[RPBE ΔSCF on r2SCAN+rVV10 geometries] bare Ni(111), S atom (in C2H5S; bonded to C, and to 3 Ni of the surface) of reacted EtSH (split into C2H5S (on Ni) and H (on Ni)), coverage 1.20 per nm² (remark: not checked against measurements; other products may be lower): core-level S 2p3/2 binding-energy shift (relative to S bonded to H and C in gaseous EtSH, after adding the adsorbate-free surface's work function) = -1.89 eV
[all-electron r2SCAN ΔSCF on r2SCAN+rVV10 geometries] gaseous dimethyl disulfide (Me2S2), S atom (bonded to C and S; one of 2 alike), in the isolated-molecule limit: S 2p3/2 XPS peak shift in binding energy, referenced to S with 2 bonded H neighbours in H2S vapour = -0.97 eV
[PBEsol ΔSCF on r2SCAN+rVV10 geometries] bare diamond(100), with symmetric dimers (2×1), S atom (in C2H5S; bonded to C, and to C of the surface) of reacted EtSH (split into C2H5S (on C) and H (on C)), coverage 0.99 per nm² (remark: not checked against measurements; other products may be lower): S 2p3/2 binding energy minus that of S attached to H and C in gaseous CH3CH2SH = -1.05 eV
[PBEsol ΔSCF on r2SCAN+rVV10 geometries] GaN (10-10) face with all top gallium sites singly occupied by NH2 and all top nitrogen sites singly occupied by hydrogen, S atom (in SH; bonded to H, and to Ga of the surface; accepting 2 H bonds from N, donating an H bond to N) of the adsorbed product of the step NH2* + H2S → SH* + NH3, adsorbate coverage of 1.01 per nm² (remark: not checked against measurements; the product may have lower forms): S 2p3/2 XPS peak shift in binding energy, referenced to S with 2 bonded H neighbours in H2S vapour = -4.08 eV
[r2SCAN ΔSCF on r2SCAN+rVV10 geometries] bare (0001) surface of α-Al2O3, S atom (bonded to C, and to Al of the surface) of intact adsorbed COS, adsorbate coverage of 0.73 per nm² (remark: not checked against measurements): S 2p3/2 binding energy shift relative to S bonded to C in gas-phase COS = -2.57 eV, S 2p3/2 binding-energy shift excluding final-state relaxation, relative to S bound to C in gaseous COS = -0.88 eV, final-state relaxation contribution to the S 2p3/2 chemical shift from sulfur bonded to carbon in the free COS molecule = -1.69 eV
[HSE06 ΔSCF on r2SCAN+rVV10 geometries] clean Si0.5Ge0.5(100)-p(2×2) with buckled dimers, S atom (in F3S; bonded to 3 F, and to Ge of the surface) of reacted SF6 (split into F3S (on Ge), F (on Ge) and 2 × F (on Si)), adsorbate coverage of 0.82 per nm² (remark: not checked against measurements; one random arrangement of the alloy; other products may be lower; less sure, as electrons probably drifted into a level that the hole pulls down): S 2p3/2 XPS peak shift in binding energy, referenced to S with 6 bonded F neighbours in SF6 vapour = -9.01 eV
[RPBE ΔSCF on r2SCAN+rVV10 geometries] Ru(0001), with a quarter layer of O in hcp hollows (2×2), S atom (bonded to O and 2 Cl) of intact adsorbed SOCl2, coverage 0.99 per nm² (remark: not checked against measurements; at best metastable, as a reacted form is lower): EB(S 2p3/2) + φ(adsorbate-free surface) − EB(S 2p3/2 of gaseous SOCl2, site bonded to O and 2 Cl) = -3.53 eV
[RPBE ΔSCF on r2SCAN+rVV10 geometries] uncovered (111) face of copper, S atom (bonded to 2 C, and to 2 Cu of the surface) of intact adsorbed Et2S, adsorbate coverage of 1.14 per nm² (remark: not checked against measurements): core-level S 2p3/2 binding-energy shift (relative to S bonded to 2 C in gaseous Et2S, after adding the adsorbate-free surface's work function) = -0.13 eV
[PBEsol ΔSCF on r2SCAN+rVV10 geometries] clean InP(110), S atom (in F3S, which has no bond to the surface; bonded to 3 F) of reacted SF6 (split into F3S (with no bond to the surface), 2 × F (on In) and F (on P)), adsorbate coverage of 0.68 per nm² (remark: not checked against measurements; other products may be lower; less sure, as electrons probably drifted into a level that the hole pulls down; a charge-transfer final state, so the main line may lie higher): S 2p3/2 XPS peak shift in binding energy, referenced to S with 6 bonded F neighbours in SF6 vapour = -5.47 eV
[HSE06 ΔSCF on r2SCAN+rVV10 geometries] β-Si3N4(10-10) surface with 4.5 NH2 and 4.5 NH groups per nm², S atom (in SH; bonded to H, and to Si of the surface; donating an H bond to N) of the adsorbed product of the step NH2* + H2S → SH* + NH3, adsorbate coverage of 0.76 per nm² (remark: not checked against measurements; the product may have lower forms): S 2p3/2 XPS peak shift in binding energy, referenced to S with 2 bonded H neighbours in H2S vapour = -4.10 eV